DFT results

optB88-vdW//rev-vdW-DF2 gives the reaction MoH2Cp2* → MoH2(cyclo[CCHCHCHCH])(Cp)* + H* on Mo(110) precovered with 1.1 (Cp) per nm² (1.75 nm² cell) (remark: the same calculation in rev-vdW-DF2 missed its lab check on clean surfaces' barriers; the clean surface's value is doubtful) an E$_{TS}$(covered) − E$_{TS}$(clean), both relative to the gas phase of 0.28 eV.
optB88-vdW//rev-vdW-DF2 predicts that the reaction Ru(acac)2(CO)2* → Ru(CH3C(O)CHC(CH2)O)(acac)(CO)2* + H* on Ru(0001) precovered with 12.6 Si per nm² (1.59 nm² cell, acac: acetylacetonate) (remark: the same calculation in rev-vdW-DF2 missed its lab check on clean surfaces' barriers; the layer has a lower arrangement that the search missed; the barrier may be far too high, as the path may not begin at the reactant's lowest pose; the surface itself rearranges; the layer rearranges into a lower form than its reference; the search may have missed a lower arrangement of the layer; only an estimate, as no saddle converged; it binds differently on the clean surface) has an E$_{TS}$(covered) − E$_{TS}$(clean), both relative to the gas phase of 2.42 eV.
optB88-vdW//rev-vdW-DF2 gives the reaction Rh(CH2CHCH2)3* → Rh(CH2CHCH2)2(CH2CHCH)* + H* on Rh(111) precovered with 3.8 NH per nm² (1.57 nm² cell) (remark: the same calculation in rev-vdW-DF2 missed its lab check on clean surfaces' barriers; it binds differently on the clean surface) an E$_{TS}$(covered) − E$_{TS}$(clean), both relative to the gas phase of 0.51 eV.